Q: What does HSE give for a (100)-oriented AuBa surface (Pnma) (16.5 Å thick)?
A: The D(E) averaged from about 0.2 eV below to about 0.2 eV above EF is 0.627 states/eV per atom.

Task: estimate the GGA-PBEsol result for Ga₃PtPd₄Ce₂ (P4̄m2).
Answer: cell parameter a 3.960 angstrom, c-axis lattice parameter 11.63 angstrom, mass per unit volume 10.11 g/cm3, avg. NN distance rNN 2.608 angstrom and average distance from Pt to its 8 nearest neighbors 2.756 angstrom

Q: What does r²SCAN give for zinc selenide (Fm3̄m)?
A: The reflectivity R(λ = 589 nm) is 32.47 %, the n at 589 nm is 3.646, the extinction coefficient at 589 nm is 0.116, the n at 193 nm is 1.388 and the extinction coefficient at 193 nm is 2.439.
Measurements on ZnSe (F-43m) find a refractive index of 2.4 (at 2500 nm).

Task: estimate the SCAN result for a (110)-oriented In₂SbBi surface (I4̄2d) (4.7 Å thick).
Answer: electron affinity (EA) 3.80 eV

Q: What does HSE give for GaNi₂AgF₈ (Cmmm)?
A: The calculated VBM–CBM gap is 3.32 eV.

Task: estimate the BEEF-vdW result for a neutral As interstitial in FeZrAs2 (P4/nmm) (32-atom cell).
Answer: D(E) averaged from about 0.4 eV below to about 0.4 eV above EF 0.582 states/eV per atom

Task: estimate the r²SCAN result for neutral V_{Mg} (site 1 of 2) in Mg₂Ba₂Sb₃ (P1̄) (28 atoms/cell) (remark: doubtful: the moment doesn't fit the electron count, so bands are partly filled on this k-mesh).
Answer: calculated largest eigenvalue gap in the neighborhood of the Fermi level 0.520 eV and calculated E_gap (HOMO-LUMO) 0.000 eV

Task: estimate the SOGGA11 result for Hf_{Sc} (site 2 of 2) in Sc₆GeSe₂S₃ (C2/m) (1-in-18 replacement).
Answer: D(E) averaged from about 0.4 eV below to about 0.4 eV above EF 0.454 states/eV per atom

Task: estimate the DFT-LDA result for the (001) surface of LiCaSb (Pnma) (12.3 Å film).
Answer: calculated VBM–CBM gap 0.84 eV

Task: estimate the r²SCAN result for Cr substituting for B in zinc-blende BP (F-43m) (1 in 27).
Answer: total spin moment per cell 3 Bohr magnetons and maximum local spin moment 2.439 Bohr magnetons

Task: estimate the r²SCAN result for neutral S_{Au} in GaCu₂AuS₄ (I4̄2m) (32-atom simulation cell, with respect to the elemental phases).
Answer: formation enthalpy 1.35 eV

Task: estimate the GGA-PBEsol result for the (100) surface of MgPtIn (I4mm) (8.7 Å film).
Answer: electron work function 3.94 eV

Q: What does GGA-PBEsol give for LaNa₂KI₆ (R3)?
A: The bulk modulus B0 is 12 GPa.

Task: estimate the r²SCAN result for Al₂Cu₂Co₂TiHf (P4̄m2).
Answer: cell parameter a 4.216 angstrom and c-axis lattice parameter 6.011 angstrom

Q: What does r²SCAN give for Pt substituting for Co (site 5 of 8) in Co8NiAg (P3m1) (12.5% Pt)?
A: The D(E) averaged from about 0.4 eV below to about 0.4 eV above EF is 0.746 states/eV per atom, the spin polarization around the Fermi energy is -63.06 %, the total spin moment per cell is 13.85 Bohr magnetons and the maximum local spin moment is 2.074 Bohr magnetons.

Task: estimate the DFT-LDA result for the (11-20) surface of AlB2-type TaB2 (P6/mmm) (6.2 Å film).
Answer: electron work function 5.15 eV
Experimentally, TaB2 (P6/mmm) has a work function of 4.09 eV (298 K).

Q: What does HSE give for a (010)-oriented Sn₄Au₂PdCo surface (C2/m) (10.3 Å thick)?
A: The D(E) averaged from about 0.2 eV below to about 0.2 eV above EF is 0.398 states/eV per atom.

Task: estimate the r²SCAN result for Ni₂CaSiAs (I4mm).
Answer: D(E) averaged from about 0.4 eV below to about 0.4 eV above EF 0.594 states/eV per atom

Task: estimate the SOGGA11 result for Ge substituting for Ga (next to 5 Ga, 1 Sn and 6 Ti) in Ti4Ga5Sn (P4/m) (1 in 15).
Answer: D(E) averaged from about 0.4 eV below to about 0.4 eV above EF 0.549 states/eV per atom

Q: What does GGA-PBEsol give for Sm_{La} (site 2 of 4) in lanthanum diphosphide (Cc) (1-in-8 replacement)?
A: The cell parameter a is 12.35 angstrom, the lattice parameter b is 13.77 angstrom, the c-axis lattice parameter is 8.709 angstrom, the average bond length at the dopant site (9 nearest neighbors) is 2.980 angstrom and the change in average atomic volume is -0.832 %.

Task: estimate the r2SCAN+SOC result for a (001)-oriented bcc tantalum surface (8.2 Å thick).
Answer: electron work function 3.77 eV
Experimentally, it has a work function of 4.15 eV (single crystal, (001) face).

Q: What does r2SCAN+SOC give for Ag₉Mg₂Sr (R3̄m)?
A: The D(E) averaged from about 0.4 eV below to about 0.4 eV above EF is 0.317 states/eV per atom.

Q: What does GGA-PBEsol give for Mn_{Co} in dicobalt boride (I4/mcm) (1-in-16 replacement)?
A: The cell parameter a is 4.922 angstrom, the c-axis lattice parameter is 4.169 angstrom, the average bond length at the dopant site (15 nearest neighbors) is 2.440 angstrom and the change in average atomic volume is 0.403 %.

Task: estimate the HSE result for a 2D slab of MnTiS₄ (P2/m) (2 ML).
Answer: electron affinity (EA) 5.87 eV

Task: estimate the optB86b-vdW result for a thin film exposing the (110) face of NiTiGe (~8 Å thick, indexed on the ordered crystal's axes, outermost Ge replaced by Si).
Answer: electron affinity (EA) 4.16 eV

Task: estimate the r²SCAN result for neutral Cd_{Sn} in Sn₂ZnCd₃O₈ (Imm2) (28 atoms/cell).
Answer: average outward breathing displacement of the defect's nearest neighbours 0.155 angstrom and greatest distance moved by any host atom 0.205 angstrom

Q: What does GGA-PBEsol give for neutral V_{Al} (site 7 of 7) in Al₇GaP₃As₅ (Pm) (32-atom simulation cell, with respect to the elemental phases)?
A: The formation enthalpy is 4.16 eV.

Task: estimate the GGA-PBEsol result for neutral V_{Mg} (next to 4 Ag and 10 Mg) in GaAg₂Mg₆ (P3̄m1) (36 atoms/cell).
Answer: D(E) averaged from about 0.4 eV below to about 0.4 eV above EF 0.326 states/eV per atom

Task: estimate the GGA-PBEsol result for a (101̄0)-oriented Al₂Pt₂MgCa surface (P3̄m1) (7.6 Å thick).
Answer: surface energy per unit area 1.68 J m-2

Q: What does DD-RSH-CAM give for neutral V_{Cs} (16-fold site) in Cs₄Cu₂SbBi (Amm2) (32 atoms/cell)?
A: The calculated largest eigenvalue gap in the neighborhood of the Fermi level is 1.363 eV, the total spin moment per cell is 1 Bohr magnetons and the maximum local spin moment is 0.093 Bohr magnetons.

Task: estimate the vdW-DF-C09 result for a (110)-oriented half-Heusler NiTiSb surface (6.2 Å thick).
Answer: D(E) averaged from about 0.2 eV below to about 0.2 eV above EF 0.736 states/eV per atom

Task: estimate the rVV10 result for a sheet of Ta2Pt3S2Se8 (C2/m) (1 layer).
Answer: D(E) averaged from about 0.2 eV below to about 0.2 eV above EF 0.267 states/eV per atom